Calculated properties

When sulfur occupying one molybdenum site in a single layer of 2H-MoS2 in vacuum with both in-plane lattice constants reduced by 2% is calculated with HSE06, the lowest-energy charge state for a mid-gap Fermi level is 0.00 e, the q_max (stable charge states) is 1 e and the q_min (stable charge states) is -1 e.

We ran rev-vdW-DF2 on germanium ad-atom on a single freestanding sheet of 2H-phase WSe2 and found that its lowest-energy charge state for a mid-gap Fermi level is 0.00 e.

When a free-standing 2H-WS2 monolayer containing P_S next to V_S in the opposite S sublayer is calculated with rev-vdW-DF2, the lowest-energy charge state for a mid-gap Fermi level is -1 e.

We ran r2SCAN+rVV10 on h-BN (monolayer, freestanding) with In_B and an adjacent H adatom and found that its lowest-energy charge state for a mid-gap Fermi level is -1 e.

When N interstitial inside the layer of free-standing monolayer 2H-MoSe2 is calculated with HSE06, the lowest-energy charge state for a mid-gap Fermi level is 0.00 e, the q_max (stable charge states) is 1 e and the q_min (stable charge states) is 0.00 e.

When Hf_Te defect in a free-standing 2H-MoTe2 monolayer is calculated with rev-vdW-DF2, the lowest-energy charge state for a mid-gap Fermi level is 0.00 e.

We ran rev-vdW-DF2 on substitutional N on the Se site in freestanding 1T-HfSe2 monolayer and found that its lowest-energy charge state for a mid-gap Fermi level is -1 e.